Computed values

Calculations on cubic NaLi7O4 [P-43m] with LDA yield an average volume per atom of 8.4 Å³/atom.
Calculations on the monoclinic SnSi3 (100) surface [P2/m] (17.1 Å film, hydrogen-capped) with SCAN yield an electron affinity of 3.93 eV.
With PBE, we obtain for the (0001) surface of hcp Fe [P63/mmc] (21.1 Å film) (remark: doubtful) a density of states within about 0.2 eV of the Fermi energy of 1.355 states/eV per atom.
Calculations on a neutral vanadium-site vacancy in trigonal TaNbVN3 [P3] (36-atom cell) with PBEsol yield a density of states within about 0.4 eV of the Fermi energy of 0.250 states/eV per atom.
With HSE06, we obtain for monoclinic Mg2CdHg2S2Te3 [Cm] a theoretical band gap of 1.33 eV.
Calculations on the rhombohedral YAlO3 (11-20) surface [R-3c] (8.0 Å film) with PBE yield an E_vac − E_VBM of 6.37 eV.
Calculations on Co replacing B in cubic BAl3N4 [P-43m] (1 in 4) with HSEsol (remark: doubtful) yield a theoretical widest band gap in the vicinity of the Fermi level of 1.369 eV and a total spin magnetic moment of the cell of 4 μB.
With PBE, we obtain for the (11-20) surface of CrMoCN [P3m1] (7.0 Å film) (remark: doubtful) a density of states within about 0.2 eV of the Fermi energy of 0.560 states/eV per atom.
Calculations on neutral As on the Ga site in rhombohedral TlGaPAs [R3m] (28-atom cell) with PBEsol yield an average outward movement of the atoms coordinating the defect site of 0.105 angstrom and a largest atomic shift in the host crystal of 0.192 angstrom.
Experimentally, Cu (Fm-3m) has a mean surface energy of 1.78 J/m². With EAM (force field), we obtain for the fcc Cu (111) surface (10.3 Å film) a surface energy γ of 1.24 J/m2.
Calculations on a neutral N-site vacancy (site 1 of 8) in monoclinic GeSi5N8 [Pm] (28-atom cell, from the pure elements) with SevenNet-0 (machine-learned potential) yield an energy of formation of 5.32 eV.
With PBEsol, we obtain for a (311) slab of Sr (about 8 Å thick, with Cs for the outermost Sr) a density of states within about 0.2 eV of the Fermi energy of 1.337 states/eV per atom.